- BiFeO3 [Cc]: r2SCAN+U maximum local magnetic moment 3.77 Bohr magnetons, magnetization 0.00 T, ferromagnetic stabilization energy relative to the lowest competing magnetic order -156 meV per magnetic atom [observed: BiFeO3 (R3c): ordered moment 3.8 μB (for Fe, approximate), saturation magnetisation 0.03213 T (298 K, weak ferromagnetism of thin film, fields up to 10 kOe, VSM)]
- B14 I1 N1 O25 V6 [R3]: r2SCAN+U (remark: the magnetic order is undecided) maximum local magnetic moment 2.26 Bohr magnetons, magnetization 0.46 T
- Ga1 Hf1 Ir2 [Fm$\bar{3}$m]: DFT (PBEsol) (remark: the magnetic order is undecided) maximum local magnetic moment 0.13 Bohr magnetons, magnetization 0.05 T, magnitude of the spin polarization at the Fermi level 3 %, ferromagnetic stabilization energy relative to the lowest competing magnetic order 1 meV per magnetic atom
- Gd4 Mg1 Ru1 [F$\bar{4}$3m]: r2SCAN meta-GGA maximum local magnetic moment 7.53 Bohr magnetons, magnetization 2.16 T, magnitude of the spin polarization at the Fermi level 36 %, ferromagnetic stabilization energy relative to the lowest competing magnetic order 13 meV per magnetic atom
- ThCr2Si2-type LaCo$_2$Si$_2$: r2SCAN meta-GGA maximum local magnetic moment 0.77 Bohr magnetons, magnetization 0.00 T, magnitude of the spin polarization at the Fermi level 0.00 %, ferromagnetic stabilization energy relative to the lowest competing magnetic order -12 meV per magnetic atom
- Mn1 Ni3 O4 [Pm$\bar{3}$m]: r2SCAN+U maximum local magnetic moment 4.16 Bohr magnetons, magnetization 0.00 T, ferromagnetic stabilization energy relative to the lowest competing magnetic order -84 meV per magnetic atom
- As1 Cr1 O6 Th1 [P$\bar{3}$1c]: r2SCAN+U maximum local magnetic moment 2.41 Bohr magnetons, magnetization 0.00 T, ferromagnetic stabilization energy relative to the lowest competing magnetic order -5 meV per magnetic atom
- WBO3 [R-3c]: HSE06 hybrid DFT maximum local magnetic moment 1.51 Bohr magnetons, magnetization 0.00 T, ferromagnetic stabilization energy relative to the lowest competing magnetic order -39 meV per magnetic atom